tetragonal Bi$_2$O$_2$Se in I4/mmm, No. 139, (001)-plane biaxial strain: +2.25%
functional: HSE06@PBE
computed minimum vertical band gap: 1.923 eV